According to PBEsol0, Al₃As₂Bi (P3m1) has a computed VBM–CBM gap of 1.00 eV.
According to DFT (r2SCAN), L10 FePt (P4/mmm) (-1% biaxial strain in the (001) plane) has a computed VBM–CBM gap of 0.00 eV.